bilayer of ZrSSe (Se-Zr-S from the bottom) on GaSe in AbbA AbC stacking, sites lettered from the bottom, anions in capitals, strained to a common lattice; LDA (remark: not checked against measurements); total energy with respect to AbbA BcA stacking 73.33 meV per unit cell; interlayer distance between facing atomic planes 3.624 Å; electrostatic potential offset between vacuum plateaus (top minus bottom) -144.0 mV